| Formula | Space group | System | Theory | Result |
|---|---|---|---|---|
| yttrium nickel silicide YNi2Si2 | I4/mmm, no. 139 | - | DFT (LDA) | density of states within about 0.2 eV of the Fermi energy 0.595 states/eV per atom |
| hcp Al | P63/mmc | -0.8% uniaxial strain along [0001] | DFT-r2SCAN | density of states within about 0.2 eV of the Fermi energy 0.384 states/eV per atom; average vF 15.32 10⁵ m/s; E(ε) − E(0) 0.596 meV per atom; uniaxial stress (tension positive) -1.488 GPa |